First-principles data

Within r2SCAN+rVV10 on rescaled rev-vdW-DF2 geometries, a single Si_Rh defect on a site 0.7 Å under the stepped (211) surface of Rh (remark: the same calculation in rev-vdW-DF2 missed its lab check on pure metals; the slab may have a lower magnetic state) is found to have a Si-for-Rh substitution energy vs. solid silicon and rhodium of -2.25 eV and an energy change on moving the impurity to this site from an equivalent site 4.5 Å below the surface of -1.04 eV.
Within RPBE on rescaled rev-vdW-DF2 geometries, O in place of one Al atom in the top plane of the Al/Ir-terminated IrAl(110) surface (O relaxes off the site) (remark: the same calculation in rev-vdW-DF2 missed its lab check on pure metals) is found to have a ΔE for host + H2O(g) → host with O replacing one Al + H2(g) + Al(s) of 3.56 eV.